Calculated properties

SevenNet-l3i5 (machine-learned potential) run on TiCrCoNiSb₂ (R3m, No. 160), 1 + 1 superlattice finished: formation enthalpy = -0.32 eV per atom
LDA run on LaGe₂ (P6/mmm, No. 191) finished: volume = 22.7 Å^3/atom
LDA run on In2Te3, sheet, two layers, turned 180°, Te over Te finished: electron work function = 5.51 eV
PBE+D3(BJ) run on GeSSe, 2D sheet, two layers, parallel, S over Se finished: cell parameter a = 3.501 Å, mean distance to the closest neighbouring atom = 2.478 Å, height difference Δz between the highest and lowest atoms = 9.475 Å, vertical separation of the two layer centers = 6.560 Å
HSEsol run on WS₂, 2D sheet, two layers, turned 180°, S over a hollow finished: calculated band-gap energy = 2.01 eV
SCAN run on WTe₂, 2D sheet, two layers, parallel, Te over W finished: calculated band-gap energy = 1.12 eV
PBE+U run on cubic BaTiO3 (Pm-3m) finished: calculated band-gap energy = 2.05 eV; vs lab value: band gap = 3.41 eV (thermal gap from high-temperature equilibrium conductivity (above 600 C), conductivity minimum vs PO2)
PBE+D3(BJ) run on ordered HfSTe₀.₅Se₀.₅ (P3m1, No. 156) finished: cell parameter a = 3.692 Å, cell length c = 24.38 Å, density = 7.242 g/cc, mean distance to the closest neighbouring atom = 2.617 Å, average distance d_avg from Hf to the 3 nearest atoms = 2.537 Å
PBE+SOC run on WMo3 (P4/mmm) finished: density of states N(E) averaged over approximately E_F ± 0.4 eV = 0.591 states/eV per atom
HSE run on MgI₂, 2D sheet finished: calculated direct band gap = 5.092 eV
optB88-vdW run on PdPtGe₂ (Pmc2₁, No. 26), 1 + 1 superlattice finished: formation enthalpy = -0.39 eV per atom
r²SCAN run on ordered Zr₀.₅Ti₀.₅N (C2/m, No. 12) finished: density = 6.362 g/cc, mean distance to the closest neighbouring atom = 2.161 Å, cell parameter a = 10.38 Å, unit cell dimension b = 3.133 Å, cell length c = 5.444 Å, angle between the a and c axes of the conventional cell = 99.98 deg